{"compound": "tetragonal PbVO₂H", "space_group": "P4/mmm", "method": "AM05", "remark": "not the ground state; doubtful", "volume [Å³/atom]": 11.3}
{"compound": "BaCu2Sn", "space_group": "R-3m", "method": "SevenNet-0 (machine-learned potential)", "lowest optical phonon at the zone centre (negative if imaginary) [cm⁻¹]": 55.04}
{"compound": "Ca2MgN6C6O6", "space_group": "R-3", "method": "GGA-PBEsol", "remark": "without LO-TO splitting", "highest zone-center phonon frequency [cm-1]": 1555}
{"compound": "hexagonal LuCuGe", "space_group": "P6₃/mmc", "method": "PBEsol+D3(BJ)", "calculated band gap [eV]": 0.00}
{"compound": "MoGeAs", "space_group": "P3212", "method": "HSE", "calculated band gap [eV]": 0.00}
{"compound": "monoclinic Mg₂Hg₂SeS₃", "space_group": "Pm", "method": "GGA-PBEsol", "remark": "doubtful", "hole mass (harmonic mean over directions) [m_e]": 0.634}
{"compound": "Sn2S3Te", "space_group": "P-3m1", "method": "r²SCAN+D3(BJ)", "formation energy [eV/atom]": -0.45}
{"compound": "rhombohedral CaCoCu₂", "space_group": "R3m", "method": "HSE", "remark": "without LO-TO splitting", "highest zone-center phonon frequency [cm-1]": 224}